Calculated properties

r²SCAN-D4//ωB97X-D3(BJ) run on F-loss channel forming RhCl₂⁻ in DEA to gaseous RhFCl₂ (remark: not checked against measurements) finished: thermodynamic threshold (T = 0 K) = 0.15 eV
CCSD(T)//ωB97X-D3(BJ) run on gas-phase dissociative ionization e⁻ + MoMeCl2 → MoMeCl⁺ + Cl + 2 e⁻ (remark: not checked against measurements) finished: thermodynamic threshold (T = 0 K) = 12.15 eV
ωB97M-V//ωB97X-D3(BJ) run on gas-phase dissociative electron attachment e⁻ + Et2S2 → CH3CH2SS⁻ + C2H5, parent molecule: diethyl disulfide (remark: not checked against measurements) finished: thermodynamic threshold (T = 0 K) = 0.75 eV
ωB97M-V//ωB97X-D3(BJ) run on the gas-phase dissociative ionization e⁻ + Al(CF3)Cl2 → Al(CF3)Cl⁺ (rearranged) + Cl + 2 e⁻ (remark: not checked against measurements) finished: thermodynamic threshold (T = 0 K) = 11.40 eV
B2GP-PLYP-D3(BJ)//ωB97X-D3(BJ) run on gas-phase dissociative ionization e⁻ + GaMe(CF3) → GaMe⁺ + CF3 + 2 e⁻ (remark: not checked against measurements) finished: thermodynamic threshold (T = 0 K) = 9.17 eV
r²SCAN-D4//ωB97X-D3(BJ) run on gas-phase DEA reaction RhCl₂ + e⁻ → RhCl + Cl⁻ (remark: not checked against measurements) finished: thermodynamic threshold (T = 0 K) = -0.09 eV
PBE0-D3(BJ)//ωB97X-D3(BJ) run on the gas-phase dissociative electron attachment e⁻ + CF3CHFCHF2 → CF3CHF + CHF2⁻, parent molecule: 1,1,1,2,3,3-hexafluoropropane (remark: not checked against measurements) finished: thermodynamic threshold (T = 0 K) = 3.20 eV
ωB97M-V//ωB97X-D3(BJ) run on gas-phase electron-impact dissociative ionization Pd(allyl) + e⁻ → allyl⁺ + Pd + 2e⁻ (remark: not checked against measurements; unsure, as CCSD(T) disagrees) finished: thermodynamic threshold (T = 0 K) = 9.47 eV
CCSD(T)//ωB97X-D3(BJ) run on gas-phase ion-pair formation e⁻ + GeMeCl2 → GeCl2⁻ + CH3⁺ + e⁻ (remark: not checked against measurements) finished: thermodynamic threshold (T = 0 K) = 9.62 eV
r²SCAN-D4//ωB97X-D3(BJ) run on ionizing collision of an electron with a free InCl₃(OH₂) molecule producing InCl₂(OH₂) + Cl⁺ + 2e (remark: not checked against measurements) finished: thermodynamic threshold (T = 0 K) = 16.80 eV
r²SCAN-D4//ωB97X-D3(BJ) run on the gas-phase dissociative electron attachment e⁻ + C3F6 → C2F3⁻ + CF3, parent molecule: hexafluoropropene (remark: not checked against measurements) finished: thermodynamic threshold (T = 0 K) = 2.27 eV
PBE0-D3(BJ)//ωB97X-D3(BJ) run on gas-phase dissociative ionization e⁻ + MoO2Cl2(NHMe2) → MoO2Cl2 + HNMe2⁺ + 2 e⁻ (remark: not checked against measurements) finished: thermodynamic threshold (T = 0 K) = 8.96 eV
r²SCAN-D4//ωB97X-D3(BJ) run on neutral loss of CO on electron ionization of gaseous MoBr(CO)₃ (products: MoBr(CO)₂⁺ + CO + 2 e⁻) (remark: not checked against measurements; a ground state's spin is unsure) finished: thermodynamic threshold (T = 0 K) = 9.99 eV
r²SCAN-D4//ωB97X-D3(BJ) run on electron attachment to an isolated MgH(OH) molecule with dissociation into neutral MgH and the OH⁻ anion (remark: not checked against measurements) finished: thermodynamic threshold (T = 0 K) = 2.93 eV
r²SCAN-D4//ωB97X-D3(BJ) run on gas-phase dissociative ionization e⁻ + BH3(SMe2) → BH2(SMe2) + H⁺ + 2 e⁻ (remark: not checked against measurements) finished: thermodynamic threshold (T = 0 K) = 17.39 eV
B2GP-PLYP-D3(BJ)//ωB97X-D3(BJ) run on gas-phase ion-pair formation e⁻ + Ti(CF3)(OMe)3 → Ti(CF3)(OMe)2⁺ (rearranged) + OCH3⁻ + e⁻ (remark: not checked against measurements) finished: thermodynamic threshold (T = 0 K) = 8.61 eV
r²SCAN-D4//ωB97X-D3(BJ) run on the gas-phase dissociative ionization e⁻ + CuCp(thf) → CuCp + THF⁺ + 2 e⁻, thf: tetrahydrofuran (remark: not checked against measurements) finished: thermodynamic threshold (T = 0 K) = 10.23 eV
ωB97M-V//ωB97X-D3(BJ) run on gas-phase ion-pair formation e⁻ + AlH3(OMe2) → AlH3⁻ + Me2O⁺ + e⁻ (remark: not checked against measurements) finished: thermodynamic threshold (T = 0 K) = 10.44 eV
PBE0-D3(BJ)//ωB97X-D3(BJ) run on gas-phase dissociative electron attachment e⁻ + HfCl3(OMe) → HfCl3⁻ + OCH3 (remark: not checked against measurements) finished: thermodynamic threshold (T = 0 K) = 3.98 eV
PBE0-D3(BJ)//ωB97X-D3(BJ) run on ionizing collision of an electron with a free InCl₂I molecule producing InCl₂ + I⁺ + 2e (remark: not checked against measurements) finished: thermodynamic threshold (T = 0 K) = 12.96 eV
PBE0-D3(BJ)//ωB97X-D3(BJ) run on the gas-phase dissociative ionization e⁻ + CoCl2(C2H4) → CoCl2 + C2H4⁺ + 2 e⁻ (remark: not checked against measurements) finished: thermodynamic threshold (T = 0 K) = 10.81 eV
ωB97M-V//ωB97X-D3(BJ) run on gas-phase reaction e + TaCl(OH) → OH⁺ + TaCl + 2e (remark: not checked against measurements; includes a large, rough spin-orbit shift; a ground state's spin is unsure) finished: thermodynamic threshold (T = 0 K) = 18.39 eV
ωB97M-V//ωB97X-D3(BJ) run on the gas-phase dissociative electron attachment e⁻ + Sn(iPr)(NMe2) → Sn(iPr) + NMe2⁻ (remark: not checked against measurements) finished: thermodynamic threshold (T = 0 K) = 2.22 eV
B2GP-PLYP-D3(BJ)//ωB97X-D3(BJ) run on electron-induced heterolytic cleavage SiO(OH) → Si(OH)⁺ + O⁻ in the gas phase (remark: not checked against measurements) finished: thermodynamic threshold (T = 0 K) = 10.90 eV
B2GP-PLYP-D3(BJ)//ωB97X-D3(BJ) run on gas-phase dissociative ionization e⁻ + TaCl4(OSiMe3) → TaCl4⁺ + OSiMe3 + 2 e⁻ (remark: not checked against measurements) finished: thermodynamic threshold (T = 0 K) = 12.21 eV
CCSD(T)//ωB97X-D3(BJ) run on the gas-phase ion-pair formation e⁻ + CFI → CI⁺ + F⁻ + e⁻ (remark: not checked against measurements) finished: thermodynamic threshold (T = 0 K) = 9.90 eV
PBE0-D3(BJ)//ωB97X-D3(BJ) run on the gas-phase dissociative electron attachment e⁻ + TiCl2(NH2) → TiCl2 + NH2⁻ (remark: not checked against measurements) finished: thermodynamic threshold (T = 0 K) = 3.26 eV
r²SCAN-D4//ωB97X-D3(BJ) run on gas-phase DEA reaction AsI₃ + e⁻ → AsI₂ + I⁻ (remark: not checked against measurements) finished: thermodynamic threshold (T = 0 K) = -1.16 eV
r²SCAN-D4//ωB97X-D3(BJ) run on the gas-phase dissociative ionization e⁻ + nacnac → CH3NC(CH3)CHCCH3 + NMe⁺ (rearranged) + 2 e⁻, parent molecule: the neutral radical of the N,N'-dimethyl-2,4-pentanediiminato ligand (remark: not checked against measurements) finished: thermodynamic threshold (T = 0 K) = 11.58 eV
PBE0-D3(BJ)//ωB97X-D3(BJ) run on gas-phase dissociative electron attachment e⁻ + HfCp2Cl → HfCpCl⁻ + Cp (remark: not checked against measurements) finished: thermodynamic threshold (T = 0 K) = 3.92 eV
PBE0-D3(BJ)//ωB97X-D3(BJ) run on ionizing collision of an electron with a free AsS₂ molecule producing AsS + S⁺ + 2e (remark: not checked against measurements) finished: thermodynamic threshold (T = 0 K) = 13.16 eV
ωB97M-V//ωB97X-D3(BJ) run on gas-phase dissociative ionization e⁻ + i-Si4H10 → Si(SiH3)3⁺ + H + 2 e⁻ (remark: not checked against measurements) finished: thermodynamic threshold (T = 0 K) = 10.73 eV